[r2SCAN] FeZr6Sb2 in P31m, No. 157, scandium substitutional on zirconium (Sc(Zr)) (14-fold site), 1/18 substitution: electronic density of states near the Fermi level (within about 0.4 eV) = 0.911 states/eV per atom
[rev-vdW-DF2] WTaS2Se2 in P3m1, No. 156, indium substitutional on tungsten (In(W)), 1/4 substitution: electronic density of states near the Fermi level (within about 0.4 eV) = 0.598 states/eV per atom
[HSE06] RhFeSrAs2 in I-4m2, No. 119: electronic density of states near the Fermi level (within about 0.4 eV) = 0.304 states/eV per atom
[r2SCAN] YNi3Ga2 in P6/mmm: electronic density of states near the Fermi level (within about 0.4 eV) = 0.520 states/eV per atom